orthorhombic Al2Zn9La3 [Immm, orthorhombic]; r2SCAN+rVV10; elongation of the equilibrium crystal shape: 1.01; Wulff shape flatness: 1.067; percentage of total facet area from the dominant form in the equilibrium morphology: 36 %; area-weighted mean surface energy from the Wulff construction: 1.22 J/m2; E_f of a 5 nm nanoparticle: -0.179 eV atom⁻¹; sphericity of the Wulff shape: 0.96
anti-ThCr2Si2-type BiLa2O2; r2SCAN+rVV10; elongation of the equilibrium crystal shape: 1.02; Wulff shape flatness: 1; percentage of total facet area from the dominant form in the equilibrium morphology: 45 %; area-weighted mean surface energy from the Wulff construction: 0.89 J/m2; E_f of a 5 nm nanoparticle: -2.794 eV atom⁻¹; sphericity of the Wulff shape: 0.92
hexagonal Y5Ge3 [P63/mcm, hexagonal]; r2SCAN+rVV10; elongation of the equilibrium crystal shape: 1; Wulff shape flatness: 1.21; percentage of total facet area from the dominant form in the equilibrium morphology: 31 %; area-weighted mean surface energy from the Wulff construction: 1.449 J/m2; E_f of a 5 nm nanoparticle: -0.670 eV atom⁻¹; sphericity of the Wulff shape: 0.97
orthorhombic Mn2Ca4O7 [Cmce, orthorhombic]; DFT-r2SCAN; elongation of the equilibrium crystal shape: 1.11; Wulff shape flatness: 1.13; percentage of total facet area from the dominant form in the equilibrium morphology: 35 %; area-weighted mean surface energy from the Wulff construction: 0.937 J/m2; E_f of a 5 nm nanoparticle: -2.717 eV atom⁻¹; sphericity of the Wulff shape: 0.85
Y5In2O [Pnma]; r2SCAN+rVV10; elongation of the equilibrium crystal shape: 1.04; Wulff shape flatness: 1.047; percentage of total facet area from the dominant form in the equilibrium morphology: 16 %; area-weighted mean surface energy from the Wulff construction: 1.16 J/m2; E_f of a 5 nm nanoparticle: -0.883 eV atom⁻¹; sphericity of the Wulff shape: 0.96
tetragonal Zr2Ge [I4/mcm, tetragonal]; r2SCAN+rVV10; elongation of the equilibrium crystal shape: 1; Wulff shape flatness: 1.07; area-weighted mean surface energy from the Wulff construction: 2.184 J/m2; E_f of a 5 nm nanoparticle: -0.491 eV atom⁻¹; sphericity of the Wulff shape: 0.96
CeScSb [I4/mmm]; r2SCAN+rVV10; elongation of the equilibrium crystal shape: 1; Wulff shape flatness: 1.1; percentage of total facet area from the dominant form in the equilibrium morphology: 41 %; area-weighted mean surface energy from the Wulff construction: 1.091 J/m2; E_f of a 5 nm nanoparticle: -0.726 eV atom⁻¹; sphericity of the Wulff shape: 0.95
orthorhombic Nb3Zr [Immm, orthorhombic]; DFT-r2SCAN; elongation of the equilibrium crystal shape: 1; Wulff shape flatness: 1.013; area-weighted mean surface energy from the Wulff construction: 1.99 J/m2; E_f of a 5 nm nanoparticle: 0.369 eV atom⁻¹; sphericity of the Wulff shape: 0.96
Sr2SiSe4 [P21/c]; r2SCAN+rVV10; elongation of the equilibrium crystal shape: 1.1; Wulff shape flatness: 1.13; percentage of total facet area from the dominant form in the equilibrium morphology: 36 %; area-weighted mean surface energy from the Wulff construction: 0.43 J/m2; E_f of a 5 nm nanoparticle: -1.516 eV atom⁻¹; sphericity of the Wulff shape: 0.886
tetragonal Rb3Br2Cl [I4/mmm, tetragonal]; r2SCAN+rVV10; elongation of the equilibrium crystal shape: 1; Wulff shape flatness: 1; percentage of total facet area from the dominant form in the equilibrium morphology: 67 %; area-weighted mean surface energy from the Wulff construction: 0.17 J/m2; E_f of a 5 nm nanoparticle: -2.014 eV atom⁻¹
trigonal Mn2BiO6 [P-31m, trigonal]; r2SCAN+rVV10; elongation of the equilibrium crystal shape: 1; Wulff shape flatness: 1.37; percentage of total facet area from the dominant form in the equilibrium morphology: 44 %; area-weighted mean surface energy from the Wulff construction: 1.03 J/m2; E_f of a 5 nm nanoparticle: -1.715 eV atom⁻¹; sphericity of the Wulff shape: 0.93
SrFeSbO5 [C2/c]; DFT-r2SCAN; elongation of the equilibrium crystal shape: 1.126; Wulff shape flatness: 1.16; percentage of total facet area from the dominant form in the equilibrium morphology: 21 %; area-weighted mean surface energy from the Wulff construction: 1.24 J/m2; E_f of a 5 nm nanoparticle: -1.980 eV atom⁻¹; sphericity of the Wulff shape: 0.94
monoclinic Mo2Y5O12 [C2/m, monoclinic]; DFT-r2SCAN; elongation of the equilibrium crystal shape: 1.29; Wulff shape flatness: 1.21; percentage of total facet area from the dominant form in the equilibrium morphology: 52 %; area-weighted mean surface energy from the Wulff construction: 1.218 J/m2; E_f of a 5 nm nanoparticle: -3.216 eV atom⁻¹; sphericity of the Wulff shape: 0.89
Zr4NiP [P4/mcc]; DFT-r2SCAN; elongation of the equilibrium crystal shape: 1; Wulff shape flatness: 1.04; percentage of total facet area from the dominant form in the equilibrium morphology: 45.1 %; area-weighted mean surface energy from the Wulff construction: 1.81 J/m2; E_f of a 5 nm nanoparticle: -0.439 eV atom⁻¹; sphericity of the Wulff shape: 0.97
Y2Zr3Ge4 [P21/c]; DFT-r2SCAN; elongation of the equilibrium crystal shape: 1.05; Wulff shape flatness: 1.08; percentage of total facet area from the dominant form in the equilibrium morphology: 20 %; area-weighted mean surface energy from the Wulff construction: 1.56 J/m2; E_f of a 5 nm nanoparticle: -0.726 eV atom⁻¹; sphericity of the Wulff shape: 0.95
trigonal Nb2CH2 [P-3m1, trigonal]; DFT-r2SCAN; elongation of the equilibrium crystal shape: 1; Wulff shape flatness: 1.52; percentage of total facet area from the dominant form in the equilibrium morphology: 68 %; area-weighted mean surface energy from the Wulff construction: 1.35 J/m2; E_f of a 5 nm nanoparticle: -0.365 eV atom⁻¹; sphericity of the Wulff shape: 0.82
open-framework elemental silicon (Si24); DFT-r2SCAN; elongation of the equilibrium crystal shape: 1.15; Wulff shape flatness: 1.06; percentage of total facet area from the dominant form in the equilibrium morphology: 23 %; area-weighted mean surface energy from the Wulff construction: 1.288 J/m2; E_f of a 5 nm nanoparticle: 0.329 eV atom⁻¹; sphericity of the Wulff shape: 0.96; vs measured: Si (Fd-3m): surface energy 1.24 J/m²
tetragonal Al2Y4O [I4/mmm, tetragonal]; DFT-r2SCAN; elongation of the equilibrium crystal shape: 1; Wulff shape flatness: 1.28; percentage of total facet area from the dominant form in the equilibrium morphology: 30 %; area-weighted mean surface energy from the Wulff construction: 1.02 J/m2; E_f of a 5 nm nanoparticle: -0.929 eV atom⁻¹; sphericity of the Wulff shape: 0.94
In2AsS [P4/mmm]; r2SCAN+rVV10; elongation of the equilibrium crystal shape: 1.14; Wulff shape flatness: 1; percentage of total facet area from the dominant form in the equilibrium morphology: 44 %; area-weighted mean surface energy from the Wulff construction: 0.58 J/m2; E_f of a 5 nm nanoparticle: -0.355 eV atom⁻¹; sphericity of the Wulff shape: 0.92
orthorhombic Ti3C [Immm, orthorhombic]; DFT-r2SCAN; elongation of the equilibrium crystal shape: 1.07; Wulff shape flatness: 1.1; percentage of total facet area from the dominant form in the equilibrium morphology: 29 %; area-weighted mean surface energy from the Wulff construction: 2.059 J/m2; E_f of a 5 nm nanoparticle: -0.238 eV atom⁻¹; sphericity of the Wulff shape: 0.91
Pd4Si [Cmmm]; DFT-r2SCAN; elongation of the equilibrium crystal shape: 1.05; Wulff shape flatness: 1.085; percentage of total facet area from the dominant form in the equilibrium morphology: 27 %; area-weighted mean surface energy from the Wulff construction: 1.51 J/m2; E_f of a 5 nm nanoparticle: -0.293 eV atom⁻¹; sphericity of the Wulff shape: 0.95
rhombohedral Ti5Ga2N3 [R-3m, rhombohedral]; DFT-r2SCAN; elongation of the equilibrium crystal shape: 1.43; Wulff shape flatness: 1; percentage of total facet area from the dominant form in the equilibrium morphology: 45 %; area-weighted mean surface energy from the Wulff construction: 1.924 J/m2; E_f of a 5 nm nanoparticle: -1.251 eV atom⁻¹; sphericity of the Wulff shape: 0.91
tetragonal Bi3Sr7O2 [I4/mmm, tetragonal]; r2SCAN+rVV10; elongation of the equilibrium crystal shape: 1; Wulff shape flatness: 1.137; percentage of total facet area from the dominant form in the equilibrium morphology: 30 %; area-weighted mean surface energy from the Wulff construction: 0.55 J/m2; E_f of a 5 nm nanoparticle: -1.590 eV atom⁻¹; sphericity of the Wulff shape: 0.93
tetragonal Zr2SiAsTe2 [P-4m2, tetragonal]; optB86b-vdW; elongation of the equilibrium crystal shape: 1; Wulff shape flatness: 4.67; percentage of total facet area from the dominant form in the equilibrium morphology: 66 %; area-weighted mean surface energy from the Wulff construction: 0.51 J/m2; E_f of a 5 nm nanoparticle: -0.741 eV atom⁻¹; sphericity of the Wulff shape: 0.65
orthorhombic InEu2Ge [Pbcm, orthorhombic]; r2SCAN+rVV10; elongation of the equilibrium crystal shape: 1.01; Wulff shape flatness: 1.19; percentage of total facet area from the dominant form in the equilibrium morphology: 40 %; area-weighted mean surface energy from the Wulff construction: 0.889 J/m2; E_f of a 5 nm nanoparticle: -0.521 eV atom⁻¹; sphericity of the Wulff shape: 0.95
Sc4Pb2C [I4/mmm]; DFT-r2SCAN; elongation of the equilibrium crystal shape: 1; Wulff shape flatness: 2.057; percentage of total facet area from the dominant form in the equilibrium morphology: 53 %; area-weighted mean surface energy from the Wulff construction: 1.00 J/m2; E_f of a 5 nm nanoparticle: -0.568 eV atom⁻¹; sphericity of the Wulff shape: 0.80
Tl2Hg3Se4 [C2/c]; r2SCAN+rVV10; elongation of the equilibrium crystal shape: 1.23; Wulff shape flatness: 1.17; percentage of total facet area from the dominant form in the equilibrium morphology: 25 %; area-weighted mean surface energy from the Wulff construction: 0.35 J/m2; E_f of a 5 nm nanoparticle: -0.254 eV atom⁻¹; sphericity of the Wulff shape: 0.92
orthorhombic MnNiNd2Ca2O8 [Cmme, orthorhombic]; DFT-r2SCAN; elongation of the equilibrium crystal shape: 1.03; Wulff shape flatness: 1.001; percentage of total facet area from the dominant form in the equilibrium morphology: 25 %; area-weighted mean surface energy from the Wulff construction: 1.28 J/m2; E_f of a 5 nm nanoparticle: -2.732 eV atom⁻¹; sphericity of the Wulff shape: 0.93
tetragonal Ga3Co2Mn [P4/mmm, tetragonal]; DFT-r2SCAN; elongation of the equilibrium crystal shape: 1; Wulff shape flatness: 1.04; area-weighted mean surface energy from the Wulff construction: 1.387 J/m2; E_f of a 5 nm nanoparticle: -0.034 eV atom⁻¹; sphericity of the Wulff shape: 0.91
Ca2CoSi2O7 [P-421m]; DFT-r2SCAN; elongation of the equilibrium crystal shape: 1; Wulff shape flatness: 1.5; percentage of total facet area from the dominant form in the equilibrium morphology: 61 %; area-weighted mean surface energy from the Wulff construction: 0.99 J/m2; E_f of a 5 nm nanoparticle: -2.787 eV atom⁻¹
Mo2Zn9Ga3 [P-3m1]; r2SCAN+rVV10 (remark: with most of the surface rearranged); elongation of the equilibrium crystal shape: 1.08; Wulff shape flatness: 1; percentage of total facet area from the dominant form in the equilibrium morphology: 46 %; area-weighted mean surface energy from the Wulff construction: 1.60 J/m2; E_f of a 5 nm nanoparticle: 0.084 eV atom⁻¹; sphericity of the Wulff shape: 0.94
monoclinic Co2Ho3Ge4 [C2/m, monoclinic]; DFT-r2SCAN; elongation of the equilibrium crystal shape: 1.05; Wulff shape flatness: 1.08; percentage of total facet area from the dominant form in the equilibrium morphology: 19 %; area-weighted mean surface energy from the Wulff construction: 1.29 J/m2; E_f of a 5 nm nanoparticle: -0.546 eV atom⁻¹; sphericity of the Wulff shape: 0.94